GGA-PBEsol run on spinel cobalt ferrite finished: highest spin magnetic moment among all atomic sites = 2.193 μ_B
rMGGAC run on FeSb2O6 in P-31c finished: magnetic moment = 0.47 Bohr magnetons per atom
HSE run on HfZrMo2O10 in P-1 finished: V/N = 17.3 Å³ per atom
GGA-PBEsol run on Zr4WN5 in R-3m finished: mean density of states in a window of roughly ±0.2 eV centred on E_F = 0.386 states/eV per atom
GGA-PBEsol run on MgLa2SiO6 in R-3 finished: static dielectric constant κ = 24.7
HSEsol run on Cs2NiF4 in I4/mmm finished: bulk modulus K = 37 GPa
GGA-PBEsol run on Zn8SeTe7 in Fmm2 finished: heat of formation = -0.42 eV atom⁻¹
PET-OMAD-S (machine-learned potential) run on Rb4CuAu3O8 in Cm, at a pressure of 0.5 GPa finished: V/N = 20.6 Å³ per atom